Calculated properties

[PBEsol] ZrO₂ (P4₂/nmc), neutral point defect Oᵢ, 48-atom cell, O-rich: E_f = 1.76 eV
[HSE06@PBE] Pb₂SSe (P4mm), (110) face, 15.3 Å film: E_vac − E_CBM = 3.58 eV
[PBEsol] cubic WO₃, neutral point defect V_O, 32-atom cell (remark: doubtful: the moment doesn't fit the electron count, so bands are partly filled on this k-mesh): total magnetization of the cell = 0.659 Bohr magnetons, maximum local spin moment = 0.122 Bohr magnetons
[HSE06@PBE] Cd₃SeTe₂ (P3m1): computed widest gap in the density of states around EF = 1.024 eV, computed energy separation between the highest filled and lowest empty states = 1.024 eV